Computed values

formula & symmetry & system & theory & remark & result & experimental value \\
\hline
W3MoSe8 & #187 & - & MN12-SX & - & calculated smallest direct gap 1.583 eV & - \\
BaYAgSe3 & #63 & - & DFT-HSE06 & - & calculated smallest direct gap 2.435 eV & - \\
RbLaIn2Cl6 & #146 & +1.6% biaxial strain in the (10-10) plane, other dimensions held & DFT-HSE06 & - & calculated smallest direct gap 4.630 eV & - \\
In4NPSbAs & #82 & - & DFT-HSE06 & - & calculated smallest direct gap 0.263 eV & - \\
Sr4SiGeO8 & #22 & +2.25% shear strain between [100] and [001] & B3LYP & - & calculated smallest direct gap 5.677 eV; energy relative to the unstrained cell 0.866 meV/atom; shear stress 0.770 GPa & - \\
Mg3Zn2O5 & #12 & - & r2SCANh & - & calculated smallest direct gap 4.620 eV & - \\
CsRbTeF6 & #143 & -0.5% biaxial strain in the (0001) plane & vdW-DF3-opt1 & doubtful: it relaxed to a cell whose proportions differ from the given one's by over 8% & calculated smallest direct gap 4.002 eV & - \\
In2GaAlP4 & #8 & - & DFT (LDA) & - & calculated smallest direct gap 0.907 eV & - \\
Cs2HfF6 (caesium hexafluorohafnate) & #164 & - & DFT-HSE06 & - & calculated smallest direct gap 9.589 eV & - \\
CdSe (cadmium(II) selenide) & #136 & +2.4% shear strain between [110] and [001] & HSE12 & - & calculated smallest direct gap 1.928 eV; energy relative to the unstrained cell 0.700 meV/atom; shear stress 0.309 GPa & unstrained CdSe (wurtzite, P63mc): band gap = 1.75 eV (298 K) \\
K5CuSb2 & #166 & - & evGW0@r2SCAN & - & calculated smallest direct gap 2.015 eV & - \\
YInS2 & #194 & - & DFT-HSE06 & - & calculated smallest direct gap 2.427 eV; hole mass (harmonic mean over directions) 0.307 m_e & - \\
ZrGeO4 (zirconium orthogermanate) & #109 & on the lattice of ZrPbO4 & r2SCAN+rVV10 & - & calculated smallest direct gap 1.528 eV & - \\
CaCdAl8O14 & #5 & +0.75% uniaxial strain along [010] & HISS & - & calculated smallest direct gap 6.147 eV & - \\
Ba2TlNbO6 & #225 & - & DFT-HSE06 & - & calculated smallest direct gap 4.077 eV & - \\
NaAgAl2S2Te2 & #5 & - & DD-RSH-CAM & - & calculated smallest direct gap 3.229 eV & - \\
CdZn4S4Te & #160 & - & DFT-HSE06 & - & calculated smallest direct gap 1.101 eV & - \\
zinc-blende InP & F-43m & +2% biaxial strain in the (110) plane & DFT (LDA) & - & calculated smallest direct gap 0.212 eV & unstrained InP (F-43m): band gap = 1.35 eV (300 K) \\
NaIn3P2Se2 & #115 & - & DFT-HSE06 & - & calculated smallest direct gap 1.576 eV & - \\
chalcopyrite ZnGeAs2 & I-42d & -3% uniaxial strain along [100], other dimensions held & PBEsol+D3(BJ) & - & calculated smallest direct gap 0.471 eV & unstrained ZnGeAs2 (I-42d): band gap = 1.15 eV \\
La3Au3SbP2H3 & #146 & - & DFT-r2SCAN & - & calculated smallest direct gap 0.679 eV & - \\
Ga3AlSb4 & #215 & at 4 GPa & GLLB-SC & - & calculated smallest direct gap 1.091 eV & - \\
Li5CuO4 & #12 & -0.5% biaxial strain in the (100) plane & PBEsol+U & - & calculated smallest direct gap 1.331 eV & - \\
Pb3MgSe2Te2 & #160 & +2% biaxial strain in the (10-10) plane, other dimensions held & DSH+SOC & - & calculated smallest direct gap 0.746 eV & - \\